Calculated properties

compound  symmetry  system  theory  remark  number of unpaired electrons in the +2 charge state  number of unpaired electrons in the +1 charge state  number of unpaired electrons in the -1 charge state
WZnN2  P63/mmc, #194  W_Zn  r2SCAN with HSE06 band edges  further charges may be stable  2  3  1